Simulation summary

According to r²SCAN, monoclinic CaCdS3Sr (C2/c, no. 15) (remark: without LO-TO splitting) has a highest-frequency Γ mode without LO–TO splitting of 287 cm-1. According to r²SCAN, tetragonal HfPd2Zr3 (P4mm, no. 99) (under 8 GPa pressure) (remark: without LO-TO splitting) has a highest-frequency Γ mode without LO–TO splitting of 243 cm-1.